Simulation summary

HSE06 ΔSCF on r2SCAN+rVV10 geometries predicts that a surface Zn atom (bonded to 4 O; 3.5 Å below the adsorbate-free surface's top heavy atom; one of 2 alike) beside reacted AlEt3 (split into C4H10Al (on O) and C2H5 (on Ga)) on am-InGaZnO4 with a surface OH concentration of 6.9 per nm² (at a coverage of 0.86/nm²) (remark: its lab check passed, but had no case like this; one small patch, and a learned potential made the glass; the surface is metastable, as it has a lower form; other products may be lower) has a zinc 2p3/2 core-electron binding energy shift (ΔCEBE) from the same level in the substrate of 0.24 eV.